When the etch step (*O)3SnF + HF(g) → (*O)2SnF2···*OH (HF adding across the Sn-O back bond; Sn in place of the reacting Si atom) on SiO2(101) surface in the α-cristobalite phase with a silanol number of 4.9 OH/nm² (single silanols) (simulation cell of 1.63 nm²) is calculated with rev-vdW-DF2//r²SCAN+rVV10 (remark: not checked against measurements; a lower adsorbed state, with the proton already passed, may exist), the binding energy of the reactant to the surface (negative if bound) is -0.57 eV.
We ran RPBE//r²SCAN+rVV10 on the etch step (*Si)SiH2(OH) + H2O(g) → *SiH + SiH2(OH)2(g) (H2O breaking the last Si-Si back bond) on slab of Si(111) whose top-layer atoms are each capped with one H (simulation cell of 1.15 nm²) (remark: not checked against measurements) and found that its binding energy of the reactant to the surface (negative if bound) is -0.14 eV, its ΣE(isolated products) − ΣE(isolated reactants) is -0.92 eV, its energy change on forming the adsorbed products from the separated reactants is -0.75 eV and its desorption energy E_des of the volatile product is -0.17 eV.